Simulation summary

BaZnMn$_{2}$F$_{8}$ (space group P2/m) | HSE06 | calculated band-gap energy: 4.7 eV